Q: What does ωB97X-D3(BJ) give for gaseous CFClI2⁻ (doublet, anion of: chlorofluorodiiodomethane)?
A: The maximum Cl-C-I angle is 111 °, the narrowest F–C–I angle is 106 °, the maximum F-C-I angle is 108 ° and the θ(I–C–I) is 115 °.